Simulation summary

The Co_{Zn} defect in anti-bixbyite Zn3N2 (substituted fraction x = 1/24) was studied in r2SCAN+rVV10, where its computed HOMO-LUMO gap equals 0.000 eV. Within r2SCAN, a neutral Zr interstitial in BaZrIr (space group P4/nmm) (24-atom cell) is found to have an average DOS within approximately ±0.4 eV of the Fermi level of 0.842 states/eV per atom.